single Mo adatom on Mo(110) with 25% of the surface-layer atoms replaced by In by r2SCAN+rVV10 (remark: the added element's arrangement is assumed) => closest Mo separation at the diffusion saddle point (lowest-barrier hop) 2.24 angstrom, height above the topmost atom of the clean surface at the saddle point of the lowest-barrier hop 1.49 angstrom, QTAIM (Bader) charge at the saddle point of the lowest-barrier hop 0.13 e, adatom local spin magnetic moment, magnitude, by Hirshfeld analysis at the saddle of the minimum-barrier hop 2.72 μ_B